Simulation summary

crystal; case; functional; remark; O 1s BE (vs. E_vac of the adsorbate-free surface, one-point calibration to experiment) [eV]; O 1s binding energy shift relative to the substrate peak [eV]; ΔBE_initial(O 1s) vs. substrate peak [eV]; screening component of the substrate-referenced oxygen 1s binding-energy shift [eV]
α-cristobalite SiO2(101) slab with single (Q3) silanols at a coverage of 4.9 nm⁻²; "surface O atom (bonded to H and Si, and to Ga of the adsorbate; donating an H bond to O; 0.1 Å below the adsorbate-free surface's top heavy atom) beside the adsorbed product of the step O-H* + GaEt3 → O-GaEt2* + C2H6, adsorption density 0.61 nm⁻²"; r²SCAN ΔSCF on r²SCAN+rVV10 geometries; "its lab check passed, but had no case like this; the product may have lower forms"; 539.07; 1.09; 0.99; 0.10